First-principles data

We ran r2SCAN on Sr3Si5 (Fdd2) and found that its reflectance (λ = 450 nm) is 38 %, its reflectance (λ = 550 nm) is 41 %, its reflectance (λ = 633 nm) is 40 % and its reflectance (λ = 650 nm) is 40 %.
When PtBi5 (Cm) is calculated with r²SCAN+rVV10, the Re ε_r at 633 nm wavelength is -12 and the imaginary permittivity ε″ at 633 nm is 34.
We ran r²SCAN+rVV10 on KTlIn2I4 (P2/m) and found that its calculated smallest direct band-gap energy E_g,dir is 1.92 eV and its calculated E_gap with SO coupling is 1.68 eV.
We ran r²SCAN+U+rVV10 on CsRb2CrCl6 (P2_1/c) and found that its average Bader volume per Cs atom is 38.1 Å^3, its average Bader volume per Rb atom is 28.7 Å^3, its average Bader volume per Cr atom is 9.2 Å^3 and its average Bader volume per Cl atom is 33.6 Å^3.